DFT results

Q: What does optB88-vdW give for Zr substituting for Hf in rhombohedral vanadium hafnium tantalum carbide VHf2TaC4 (space group R-3m, #166) (1 in 8)?
A: The density of states within about 0.4 eV of the Fermi energy is 0.339 states/eV per atom.

Task: estimate the GAM result for Fe substituting for Zn (site 1 of 3) in monoclinic Hg2Zn3Se3Te2 (space group Cm, #8) (1 in 9).
Answer: cell spin magnetic moment 4.075 μ_B and maximum atom-resolved spin moment 3.300 μ_B

Task: estimate the r2SCAN result for monoclinic Sn3Si3N8 (space group Pm, #6).
Answer: CBM effective mass 0.31 m_0

Task: estimate the WC result for a (100) slab of monoclinic tantalum tungsten carbide Ta6WC7 (space group C2/m, #12) (9.8 Å film).
Answer: density of states within about 0.2 eV of the Fermi energy 0.396 states/eV per atom

Q: What does EAM (force field) give for monoclinic Pt-Ni-Pd compound Pt10NiPd (space group Cm, #8) (remark: doubtful: the reference from which the result counts may be unsound)?
A: The enthalpy of mixing ΔH_mix from the Amm2 end members Pt5Ni and Pt5Pd is -21.58 meV per atom.

Task: estimate the EV93 result for Ag substituting for Zn in wurtzite zinc selenide (space group P63mc, #186) (1 in 18) (remark: doubtful).
Answer: cell spin magnetic moment 0.250 μ_B and maximum atom-resolved spin moment 0.039 μ_B

Q: What does PET-MAD-S 1.6 (machine-learned potential) give for Nb substituting for Zr in tetragonal zirconium nickel phosphide ZrNi4P2 (space group P42/mnm, #136) (1 in 4)?
A: The substitutional energy is 1.3 eV.

Q: What does PBEsol give for As substituting for Al in 2H delafossite copper aluminum oxide (1 in 8)?
A: The substitutional energy is 6.9 eV.